Calculated properties

Q: What does r²SCAN give for SrNi5P3 (Cmcm)?
A: The reflectivity (450 nm) is 46 %, the reflectivity (550 nm) is 56 %, the reflectivity (633 nm) is 53 % and the reflectivity (650 nm) is 53 %.

Task: estimate the r2SCAN+rVV10 result for C10H12O4S (P21).
Answer: cell volume per atom 9.4 Å3/atom

Task: estimate the r²SCAN result for PdAu6Zn5 (Cmmm).
Answer: shortest Au–Zn bond length 2.59 Å and shortest Pd–Au bond length 2.79 Å

Q: What does r2SCAN+U give for YMnGeO5 (P-1)?
A: The effective hole mass along a direction 3 degrees from the crystallographic b axis is 1.4 m0, the valence-band hole effective mass at an angle of 4° to the reciprocal axis c* is 21 m0 and the hole eff. mass (13° from bc-plane normal) is 30 m0.

Task: estimate the r2SCAN+U result for TiV15O24 (P1).
Answer: slope of Eg versus pressure -3.5 meV/GPa, calculated volume deformation potential of the band gap aV 0.77 eV, log-log slope of magnetic moment versus volume 0.30 and inverse volume compressibility 218 GPa

Q: What does HSE06 give for La2N2Se (C2/c)?
A: The calculated energy gap is 1.28 eV.

Q: What does r²SCAN give for Ag2Al2GeS6 (C2/m)?
A: The E_f is -0.68 eV atom⁻¹.

Q: What does r2SCAN+SOC give for La2Bi2Ti3O12 (I4/mmm)?
A: The bandgap (r2SCAN, SOC included) is 2.59 eV.

Q: What does r²SCAN give for CuZnTi(PO4)3 (R3c)?
A: The VB1–VB2 splitting in the spin channel of the VBM is 0.04 eV.

Task: estimate the r2SCAN+rVV10 result for BaPtAl (P4/nmm).
Answer: density of states at the Fermi energy 0.62 per eV per atom

Q: What does r2SCAN+U give for ZnUSbO6 (P-31c)?
A: The magnetic moment per atom is 0.00 μ_B/atom.

Q: What does r²SCAN give for Bi3TiO7 (C2221)?
A: The mean atoms-in-molecules (AIM) basin volume for Bi is 17.0 Å³, the mean atoms-in-molecules (AIM) basin volume for Ti is 7.2 Å³ and the mean atoms-in-molecules (AIM) basin volume for O is 13.7 Å³.

Task: estimate the r2SCAN+U result for Fe6O7F5 (C2).
Answer: distance to the convex hull 51 meV atom⁻¹ and calculated density 4.58 g/cc

Task: estimate the r²SCAN result for LiSr3AuO6 (R-3c).
Answer: C11 189 GPa, C12 75.3 GPa, C13 52.9 GPa, C33 179 GPa, C44 48.5 GPa and C14 -2.7 GPa

Q: What does r²SCAN give for MgZnIn (P63/mmc)?
A: The plasma frequency is 7.20 eV, the rms electron group velocity at EF is 11.1 ×10⁵ m/s, the bulk resistivity × electron mean free path is 11.1 ×10⁻¹⁶ Ω m², the minimum unscreened plasma frequency is 5.65 eV, the Drude plasma energy (maximum over directions) is 7.86 eV and the ρ0λ along the best axis is 9.75 ×10⁻¹⁶ Ω m².

Q: What does HSE06 give for Sr3Th3PuN8 (R-3m)?
A: The calculated smallest direct band-gap energy Eg,dir is 2.08 eV.